{"formula": "Al-doped, O-deficient tetragonal ZrO2 (P42/nmc) with Al on 6.25% of cation sites and compensating vacancies on 1.56% of O sites", "case": "polar-phase (111) in-plane lattice, ε_∥ = +3%, this phase in its lowest-energy epitaxial orientation, single quasirandom Zr30Al2O63 supercell", "xc": "DFT (r2SCAN)", "remark": "not checked against measurements; the tetragonal cell is distorted, and is tetragonal only on average", "short lattice constant of the pseudocubic cell [Å]": 5.120, "intermediate edge length of the pseudocubic cell [Å]": 5.137, "longest pseudocubic lattice constant [Å]": 5.271}
{"formula": "the gas-phase reaction WF5 + SiH4 → WHF4 + SiH3F", "xc": "transition-state theory on ωB97M-V//PBE0-D3(BJ)", "remark": "not checked against measurements", "decadic logarithm of the rate per molecule (s⁻¹) at T = 200 °C with 100 Pa of the co-reactant": -1.7, "decadic logarithm of the rate per molecule (s⁻¹) at T = 300 °C with 100 Pa of the co-reactant": -1.0, "decadic logarithm of the rate per molecule (s⁻¹) at T = 400 °C with 100 Pa of the co-reactant": -0.5}